Calculated properties

B-niobium(V) oxide [C2/c], titanium at an interstitial site by r2SCAN with HSE06 band edges + a polaron self-interaction correction (remark: a lower state may be missing) -> 0–0 transition energy for hole capture starting from charge state +3 3.15 eV, structural relaxation energy after a defect of charge +3 captures a hole 1.04 eV, mean phonon energy of the q → q + 1 hole-capture transition with q = +3 72 meV, HR factor S, lower limit (h⁺ capture, charge state +3) 14.4, classical NMP hole-capture barrier (initial charge state +3) 1.08 eV, luminescence band width at 300 K for capture of a hole by the defect with charge +3 0.68 eV
gaseous [(AlMe2Cl)2]⁻, doublet, rearranged, anion of: chlorodimethylaluminium dimer by ωB97X-D3(BJ) -> Al–Al separation 2.779 angstrom, closest Al-C distance 1.976 angstrom, closest Al-Cl distance 2.197 angstrom
slab model of the antipolar orthorhombic Pbca Hf0.5Zr0.5O2 (010) surface (free-standing, 6 cation layers), clean film at a biaxial strain of +3%, Hf planes alternating with Zr planes, indexed to a 10.0 × 5.2 × 5.1 Å bulk cell by r2SCAN+rVV10 (remark: not checked against measurements; it may have no barrier to the lower form; only metastable) -> surface formation energy (mean of both faces, relative to the equally strained crystal) 1.78 J/m^2, total energy minus that of the strain-free bulk P21/c structure 598.7 meV per cation, relative energy (vs. this slab's lowest-energy structure found) 60 meV per cation, absolute electrostatic potential energy difference between the vacuum regions on either side of the slab 0.41 eV
gas-phase dissociative ionization e⁻ + BF3(thf) → BF2(thf)⁺ + F + 2 e⁻, thf: tetrahydrofuran by ωB97M-V//ωB97X-D3(BJ) (remark: not checked against measurements) -> thermochemical reaction threshold ΔE(0 K) 11.97 eV
one Cl atom replacing one O atom in amorphous In-Ga-Zn oxide (In:Ga:Zn atomic ratio 4:1:1), O site originally coordinated by Zn (1.96 Å) and three In (2.09, 2.14, 2.20 Å), EF at the CBM, referenced to ½Cl2 and ½O2 by DD-PBE0 (remark: a learned potential made the glass; not checked against measurements; one site in one model; includes a lasting rearrangement of the glass) -> formation energy in charge state +1 1.94 eV
(10-10) surface of fluorinated wurtzite-type ZnO, 11.9 F atoms/nm², reaction ZnH* + F* + H2(g) → ZnH2* + HF(g) at a top Zn atom (originally bonded to 4 F and 1 O), 1.34 nm² supercell by rev-vdW-DF2//r2SCAN+rVV10 (remark: not checked against measurements; a state may be metastable; the surface is metastable, as it has a lower form) -> reaction energy ΔE for taking up the ligand 0.67 eV
an As dangling bond (backed by one As, one Ga and one In) near the interface of Al2O3 on As-terminated In0.5Ga0.5As(001), 1.4 Å into the In0.5Ga0.5As from interface 2, the lower As-terminated (001) face of In0.5Ga0.5As against Al2O3, total charge 0, reaction: among the atoms of As• + HCl, a step that breaks As-H and forms As-H by RPBE (remark: one path at one site in one model; a more direct path may be much lower; not checked against measurements) -> energy barrier from the initial state to the transition state 1.30 eV, activation energy for the reverse reaction, Ea,r 1.44 eV
the reaction Si3H8* → SiH3SiHSiH3* + H* on Si-terminated C54-TiSi2(111) precovered with 10.3 Cl per nm², 1.36 nm² cell by harmonic transition-state theory on RPBE//rev-vdW-DF2 (remark: the surface itself rearranges; the layer rearranges into a lower form than its reference; an adsorbed state may be short-lived; it may split as it lands; the layer has a lower arrangement that the search missed; counts from the reactant's rearranged layer; the top may be too high, as its layer is in a higher form than the reactant's; may include a further rebuilding of the surface; the reactant is unbound in this method, so this means little) -> log₁₀ of the forward rate constant kf (s⁻¹) at 200 °C -19.6, log₁₀ of the forward rate constant kf (s⁻¹) at 300 °C -14.2, log₁₀ of the forward rate constant kf (s⁻¹) at 400 °C -10.4